Calculated properties

At the DFT-r2SCAN level, tetragonal Ga<sub>2</sub>Al<sub>2</sub>PAs<sub>3</sub> in P-4m2, no. 115 (ε<sub>biax</sub> = -0.5% in the (001) plane) shows a lowest optical phonon at the zone centre (negative if imaginary) of 76.08 cm⁻¹, a mean electronic relative permittivity of 9.315 and a long-wavelength refractive index (mean over directions) of 3.052.
At the non-SCC DFTB (tight binding) level, α-cristobalite SiO<sub>2</sub> (applied [001]–[100] shear of +2.25%) shows an energy relative to the unstrained cell of 1.511 meV/atom and a shear stress of 1.597 GPa.
According to DFT-PBE, tetragonal SrCuO<sub>2</sub> in P4/mmm, no. 123 (with the lattice vectors of CaCuO<sub>2</sub>) has a density of states within about 0.2 eV of the Fermi level of 0.181 states/eV per atom, a mean Fermi velocity of 6.622 10⁵ m/s, a shear modulus (Hill average) of 92.68 GPa, a Young's modulus (Hill average) of 235.7 GPa, an elastic constant C11 of 353.8 GPa and an elastic constant C12 of 150.2 GPa.
According to DFT-PBEsol, Pb2HfSnO6 in I4mm has a mean electron effective mass of 0.32 electron masses.
At the MACE-MPA-0 (machine-learned potential) level, rhombohedral Ti<sub>5</sub>C<sub>2</sub>N<sub>3</sub> in R-3m, no. 166 (ε<sub>biax</sub> = -3% in the (0001) plane) shows an energy relative to the unstrained cell of 34.82 meV/atom and a mean in-plane stress, positive in tension of -19.80 GPa.
According to DFT-PBEsol, rhombohedral NaInSe<sub>2</sub> in R-3m, no. 166 (uniaxial [1-100] strain of +1.2%) has a lattice constant a of 4.005 Å, a lattice constant c of 20.84 Å, a density of 5.130 g/cm³, a mean distance to the nearest neighbour of 2.822 Å, a shortest distance from Na to its first shell of neighbours of 3.009 Å and a longest distance from Na to its first shell of neighbours of 3.015 Å. Experiment gives unstrained NaInSe2 (CsCl2I type, R-3m) a = 3.972, c = 20.89 Å.
According to SCAN, tetragonal HBr in I4mm, no. 107 (remark: doubtful: it includes the strain energy of another functional's geometry) has an energy relative to the Cmc21 structure of 33.21 meV/atom.
At the RPBE level, hexagonal SnSiO<sub>4</sub> in P-6m2, no. 187 (remark: doubtful: it includes the strain energy of another functional's geometry) shows a formation energy of -1.79 eV per atom.
At the SevenNet-l3i5 (machine-learned potential) level, monoclinic GeSi<sub>2</sub>O<sub>6</sub> in C2, no. 5 shows a volume of 13.7 Å³ per atom.
At the MACE-MPA-0 (machine-learned potential) level, orthorhombic Hf<sub>2</sub>ZrNbO<sub>8</sub> in C222, no. 21 shows a lowest optical phonon at the zone centre (negative if imaginary) of 83.15 cm⁻¹.
According to DFT (LDA), monoclinic Ga<sub>5</sub>Sb<sub>4</sub>Bi in Cm, no. 8 has a calculated band gap of 0.00 eV.
According to DFT-r2SCAN, monoclinic RuCo<sub>5</sub> in C2/m, no. 12 (ε<sub>biax</sub> = -3% in the (100) plane) has a net magnetic moment of 1.58 μB per atom.